Within DFT (LDA), the (010) surface of Pb4SnSe5 [R-3m] (6.4 Å film) is found to have a work function of 4.3 eV.
cubic ordered K$_{0.5}$Li$_{0.5}$Ta$_{0.5}$Nb$_{0.5}$O$_{3}$ [F-43m, No. 216] was studied in DFT (PBE) (remark: doubtful: it includes the strain energy of another functional's geometry), where its formation energy equals -2.6 eV/atom.
Bi incorporated on the Ge sublattice (site 2 of 6) in trigonal PbSi$_{5}$Ge$_{6}$ [P3m1, No. 156] (1/18 substitution) was studied in AM05, where its density of states within about 0.4 eV of the Fermi level equals 0.206 states/eV per atom.
Within MACE-MPA-0 (machine-learned potential), Mg3Cd2ZnO6 [C2/m] is found to have a bulk modulus of 138 GPa.
Sn incorporated on the Al sublattice in A15 Nb$_{3}$Al (1/8 substitution) was studied in LAK, where its density of states within about 0.4 eV of the Fermi level equals 1.145 states/eV per atom.
monoclinic Hf$_{3}$SnS$_{5}$Se$_{2}$Te [Cm, No. 8] was studied in PET-MAD-S 1.6 (machine-learned potential), where its volume equals 25 Å³/atom.
Sb incorporated on the S sublattice in monoclinic Pt$_{3}$S$_{2}$Se$_{4}$ [C2/m, No. 12] (1/6 substitution) was studied in PBE+D3(BJ), where its substitution energy equals 0.1 eV.
Within HSE06+D3(BJ), the neutral O vacancy (site 3 of 4) in monoclinic ScInSi$_{2}$O$_{7}$ [C2, No. 5] (supercell of 33 atoms) is found to have a calculated widest gap near the Fermi level of 4.473 eV and a calculated gap between filled and empty levels of 4.473 eV.
Within r2SCAN+rVV10, triclinic TiVMo$_{2}$O$_{8}$ [P-1, No. 2] is found to have a magnetic moment of 0.4 μB/atom.
The (0 1 0) surface of marcasite-type OsP$_{2}$ (11.8 Å slab) was studied in DFT (r2SCAN), where its surface energy equals 2.0 J/m2.
Within r2SCAN+D3(BJ), monoclinic TaW$_{2}$ZrSeS$_{7}$ [Pm, No. 6] is found to have a mean distance from S to its 3 nearest neighbours of 2.459 Å and a mean distance from Se to its 3 nearest neighbours of 2.606 Å.
The (0 1 0) surface of orthorhombic TaWO$_{4}$ [Cmmm, No. 65] (3.6 Å slab) was studied in DFT (PBE), where its mean distance to the nearest neighbour equals 1.983 Å, its distance between the film's outermost nuclei equals 2.658 Å and its shortest distance between two atoms equals 1.926 Å.
A neutral Li interstitial defect in monoclinic YNbO$_{4}$ [P2$_{1}$, No. 4] (supercell size: 24 atoms, reference: pure elements) was studied in revPBE (remark: doubtful: it includes the strain energy of another functional's geometry), where its formation energy equals 0.2 eV.
Within PBE+D3(BJ), Br incorporated on the S sublattice in NaCl-type BaS (1/16 substitution) (remark: doubtful) is found to have a net spin moment of the cell of 0.000 μB and a largest spin moment on one atom of 0.000 μB.
The (11-20) surface of CoZnOS [P3m1] (3.4 Å film) was studied in DFT (LDA) (remark: doubtful: it includes the strain energy of another functional's geometry), where its surface energy equals 0.6 J/m2.
Within DFT (PBE), the (11-20) surface of rhombohedral ordered Cd$_{0.5}$Zn$_{0.5}$Se$_{0.5}$Te$_{0.5}$ [R3m, No. 160] (8.6 Å slab) is found to have an electron affinity of 4.0 eV.
A neutral Al antisite on the Ru site (next to 8 Al, 3 Cu and 3 Ru) in orthorhombic RuCuAl$_{2}$ [Cmmm, No. 65] (supercell size: 32 atoms, reference: pure elements) was studied in LAK (remark: doubtful: it includes the strain energy of another functional's geometry), where its formation energy equals 2.2 eV.
Within revTPSS, monoclinic MnFeS$_{2}$O$_{8}$ [C2/m, No. 12] is found to have a magnetic moment of 0.8 μB/atom.
Within DFT (PBEsol), TiMoPd2Si4 [P4/mmm] is found to have a lattice constant a of 4.125 Å and a lattice constant c of 6.487 Å.
A neutral Se vacancy in Cd4Se3S [P-43m] (32-atom cell, from the pure elements) was studied in PET-OMat-S (machine-learned potential), where its formation energy equals 2.7 eV.
Within DFT (PBE), the (11-20) surface of hexagonal MoRu [P-6m2, No. 187] (6.9 Å slab) is found to have a density of states within about 0.2 eV of the Fermi level of 1.147 states/eV per atom.
rhombohedral InGaScAlO$_{6}$ [R3, No. 146] was studied in DFT (PBE) (remark: doubtful: it includes the strain energy of another functional's geometry), where its formation energy equals -2.4 eV/atom.
trigonal CrMoN$_{2}$ [P3m1, No. 156] was studied in MACE-MPA-0 (machine-learned potential), where its shear modulus (Hill average) equals 171.3 GPa, its Young's modulus (Hill average) equals 444.4 GPa, its elastic constant C11 equals 564.7 GPa, its elastic constant C12 equals 238.3 GPa, its elastic constant C13 equals 240.6 GPa and its elastic constant C33 equals 745.2 GPa.
Li2CuMoWO8 [P1] was studied in PBE+U, where its largest spin moment on one atom equals 0.713 μB.